DFT results

compound & space group & system & method & remark & result \\
\hline
Cu2FeI4 & I-42m & - & DFT (r2SCAN) & - & max. atomic spin moment m$_s$ 3.454 μ_B \\
Ag1 F6 Ti1 & P$\bar{1}$, no. 2 & - & MVS & - & max. atomic spin moment m$_s$ 0.671 μ_B \\
F6 Mn1 Sn1 & P$\bar{1}$, no. 2 & constrained to the CuSnF$_6$ lattice & SCAN+rVV10 & - & max. atomic spin moment m$_s$ 4.615 μ_B \\
Cd2 Mn1 S3 & P6$_3$mc, no. 186 & biaxial ε$_∥$ = +3%, (11$\bar{2}$0) plane & DFT-PBEsol & not the ground state & max. atomic spin moment m$_s$ 4.279 μ_B; strain energy E$_s$ 10.90 meV atom⁻¹; mean in-plane normal stress in the tension-positive convention 2.547 GPa \\